We ran r²SCAN on a (110)-oriented Mo1 Ni1 Ti4 surface (P4/mmm, no. 123) (slab thickness = 8.7 Å) and found that its average nearest-neighbor distance ⟨d_NN⟩ is 2.539 angstrom, its extent of the slab's atomic coordinates along the surface normal is 6.682 angstrom and its shortest interatomic distance is 2.451 angstrom.

We ran GGA-PBEsol on a (11-20) film of Ag2 C1 Sc2 (≈10-Å-thick layer with the outermost Sc substituted by Hf, indices in the ordered crystal's lattice basis) and found that its average nearest-neighbor distance ⟨d_NN⟩ is 2.379 angstrom, its distance between the outermost atomic planes is 8.148 angstrom and its shortest interatomic distance between a substituted site and the remainder of the film is 2.085 angstrom.